DFT results

H interstitial in amorphous Ga-Zn-O (Ga:Zn = 2:1), 168-atom sample no. 7, Fermi level at the conduction band minimum, against ½H2 by DD-PBE0 (remark: a learned potential made the glass; not checked against measurements) => formation energy at the most stable site in charge state +1 0.18 eV, minimum formation energy across sites in the -1 charge state, excluding non-hydride configurations at -1 -0.45 eV
hydrogen interstitial in a-InGaZnO₄, 168-atom sample no. 4, Fermi level at the conduction band minimum, against ½H2 by HISS (remark: a learned potential made the glass; not checked against measurements) => formation energy at the most stable site in charge state +1 -0.90 eV, minimum formation energy across sites in the -1 charge state, excluding non-hydride configurations at -1 0.20 eV
a-Ga₂O₃ containing one V_O, 180-atom sample no. 2, Fermi level at the conduction band minimum, against ½O2 by HSE06 (remark: a learned potential made the glass; not checked against measurements) => formation energy at the most stable site in charge state +2 3.34 eV, formation energy at the most stable site in charge state 0 2.77 eV
interstitial H in amorphous In-Zn oxide (In:Zn = 1:5), 150-atom sample no. 4, Fermi level at the conduction band minimum, against ½H2 by DD-PBE0 (remark: a learned potential made the glass; not checked against measurements; includes a lasting rearrangement of the glass) => ΔE_f of OH adjacent to two trapped electrons at its lowest-energy site (q = -1) 0.13 eV
oxygen vacancy in amorphous mixed In–Ga oxide, metal ratio In:Ga = 1:5, 180-atom sample no. 4, Fermi level at the conduction band minimum, against ½O2 by HSE06 (relaxed in HSE06) (remark: a learned potential made the glass; not checked against measurements; corrected for the glass's own relaxation) => formation energy at the most stable site in charge state +2 3.06 eV
interstitial H in amorphous In-Ga-Zn oxide (In:Ga:Zn = 4:1:1), 174-atom sample no. 3, Fermi level at the conduction band minimum, against ½H2 by r²SCAN (remark: a learned potential made the glass; not checked against measurements) => formation energy at the most stable site in charge state +1 -1.45 eV, minimum formation energy across sites in the -1 charge state, excluding non-hydride configurations at -1 0.72 eV, ΔE_f of OH adjacent to two trapped electrons at its lowest-energy site (q = -1) 0.75 eV
H interstitial in amorphous In-Ga-Zn-O (In:Ga:Zn = 1:2:1), 171-atom sample no. 8, Fermi level at the conduction band minimum, against ½H2 by HISS (remark: a learned potential made the glass; not checked against measurements; includes a lasting rearrangement of the glass) => ΔE_f of OH adjacent to two trapped electrons at its lowest-energy site (q = -1) -1.09 eV
oxygen vacancy in amorphous mixed In–Ga oxide, metal ratio In:Ga = 3:1, 180-atom sample no. 4, Fermi level at the conduction band minimum, against ½O2 by r²SCAN (remark: a learned potential made the glass; not checked against measurements) => formation energy at the most stable site in charge state +2 1.08 eV, formation energy at the most stable site in charge state 0 2.27 eV